DFT results

formula; space group; case; method; remark; result
tetragonal CaCoPtSi2; I-4m2; -; DFT-PBEsol; -; ΔHf -0.8 eV/atom
In3GaSb4; R-3m; -; DFT-PBEsol; -; ΔHf 0.0 eV/atom
BaYCu2Pb2; P-3m1; -; DFT-HSE06; -; near-Fermi-level density of states (DOS, window half-width ≈ 0.2 eV) 0.354 states/eV per atom
hexagonal ZrS2; P63mc; biaxially strained by -0.5% in the (0001) plane; r2SCAN+D3(BJ); doubtful: the result may have an error that comes from the set-up or the analysis; average electron effective mass 0.74 m₀